Computed values

Q: What does PBE give for an isolated sheet of Sn3GeTe4 (remark: doubtful)?
A: The ionization potential is 4.04 eV.

Q: What does PET-OMAD-S (machine-learned potential) give for Lu3ZrSe4 (Pm-3m)?
A: The minimum optical phonon frequency ω_min at the Γ point (imaginary modes negative) is -83.65 cm-1.

Q: What does r2SCAN give for LiNa4F5 (#139) (+2% biaxial (001) strain at constant perpendicular cell length)?
A: The strain-induced change in total energy is 3.771 meV atom⁻¹ and the mean in-plane stress σ_∥ (positive = tensile) is 2.489 GPa.

Q: What does MACE-MPA-0 (machine-learned potential) give for Sn3S2Se (P-3m1) (on the lattice of Pb3S2Se)?
A: The Hill shear modulus is 20.15 GPa, the polycrystalline Young's modulus (Hill) is 50.89 GPa, the elastic tensor component C11 is 60.34 GPa, the elastic tensor component C12 is 20.36 GPa, the elastic tensor component C13 is 25.98 GPa and the elastic tensor component C33 is 56.50 GPa.